First-principles data

Formula  Space group  Case  Theory  Atomic volume [Å3/atom]
BCY  P-6m2  -  MACE-MPA-0 (machine-learned potential)  10.5
TiV2Ga3  Cmmm  +1.2% uniaxial strain along [010]  DFT-HSE06  14.3
GeBi2Se4  R-3m  -  GFN1-xTB (tight binding)  23.9
Ni5Al4Si  P4/mmm  -  SevenNet-0 (machine-learned potential)  11.9